4H-CSi (P6$_{3}$mc, no. 186), S$_{\mathrm{C}}$-Ga$_{\mathrm{Si}}$ complex, 4H, charge 0, S = 1/2, hexagonal C and Si sites, approx. C1 symmetry | r2SCAN on HSE06 geometries (remark: may not be the lowest state of this charge; the cell is far too small for this state; sensitive to the k-mesh) | net unpaired spin on all carbon atoms combined 0.24 electrons | net unpaired spin on all gallium atoms combined 0.00 electrons | net unpaired spin on all sulfur atoms combined 0.02 electrons | net unpaired spin on all silicon atoms combined 0.73 electrons